Au₂GeO₃ in Cc; M05; calculated energy band gap 2.58 eV
InZnAsTe in R3m, (112̄0) facet, 10.7 Å film; DFT-HSE06; E_vac − E_VBM 5.48 eV